First-principles data

1. VSTe (space group P-6m2): r²SCAN+D3(BJ)+SOC magnetic moment per atom 0.38 μB/atom
2. CNTS (space group I-4): TASK magnetic moment per atom 0.25 μB/atom